First-principles data

Within r²SCAN, Sc6RuIr4 in Immm is found to have a theoretical density of 9.671 g/cm³, an average nearest-neighbor distance of 2.755 Å, a unit-cell edge length a of 4.568 Å, a cell length b of 6.276 Å, a lattice constant c of 13.65 Å and an average distance between Ir and its 8 nearest neighbours of 2.774 Å.
Within GGA-PBEsol, Co₂Pd₂PtMn₄ in C2/m is found to have a theoretical density of 10.56 g/cm³, a unit-cell edge length a of 10.67 Å, a cell length b of 3.836 Å, a lattice constant c of 5.942 Å, an angle between the a and c axes of the conventional cell of 105.4 ° and an average distance between Pd and its 12 nearest neighbours of 2.671 Å.
Ba2Lu2CuAgS6 in Amm2 was studied in GGA-PBEsol, where its theoretical density equals 6.141 g/cm³, its average nearest-neighbor distance equals 2.550 Å, its unit-cell edge length a equals 10.01 Å, its cell length b equals 3.973 Å, its lattice constant c equals 13.44 Å and its average distance between Cu and its 4 nearest neighbours equals 2.339 Å.
Within r²SCAN, InGa₆P₂N₂Sb₃ in Cm is found to have a theoretical density of 5.585 g/cm³, an average nearest-neighbor distance of 2.225 Å, a unit-cell edge length a of 13.14 Å, a cell length b of 3.869 Å, a lattice constant c of 11.59 Å and an angle between the a and c axes of the conventional cell of 94.40 °.